Computed values

Q: What does r²SCAN+rVV10 give for Ba2MgPuS5 (space group Cmc21)?
A: The volume is 26.3 Å³ per atom.

Q: What does DFT-r2SCAN give for monoclinic TlSrF$_{5}$ (space group C2/c)?
A: The computed least direct gap with spin-orbit coupling is 4.02 eV.

Q: What does DFT-r2SCAN give for tetragonal CaYB$_{12}$ (space group P4/mmm) (remark: metallic, and in good metals electrons carry most of the heat)?
A: The bulk over shear modulus is 1.79, the longitudinal sound speed is 9.73 km/s, the transverse sound speed is 5.51 km/s, the mean sound speed is 6.13 km/s, the Debye temperature is 849 K and the minimum lattice thermal conductivity is 2.5 W/(m K).

Q: What does DFT-r2SCAN give for monoclinic SrTe$_{2}$O$_{5}$ (space group P2$_{1}$/c)?
A: The formation energy is -1.75 eV per atom.

Task: estimate the DFT-r2SCAN result for tetragonal Rh$_{2}$PdInB (space group P4/mmm).
Answer: nearest neighbours (Rh–B) 2.06 Å, nearest neighbours (Pd–B) 2.08 Å and nearest neighbours (Pd–In) 2.91 Å

Q: What does DFT-r2SCAN give for monoclinic Mg$_{8}$PtAu$_{2}$ (space group C2/m)?
A: The width of hyperbolic range is 0.00 eV and the mean interband ε2 from 800 to 2500 nm is 35.

Q: What does DFT-r2SCAN give for tetragonal Fe$_{2}$CoGaN (space group P4/mmm)?
A: The mean interband ε2 from 800 to 2500 nm is 33.

Q: What does DFT-r2SCAN give for monoclinic K$_{2}$Os$_{3}$O$_{5}$Cl$_{7}$ (space group C2/c)?
A: The mean Bader charge (K) is 0.88 e, the mean Bader charge (Os) is 2.13 e, the mean Bader charge (O) is -0.88 e and the mean Bader charge (Cl) is -0.54 e.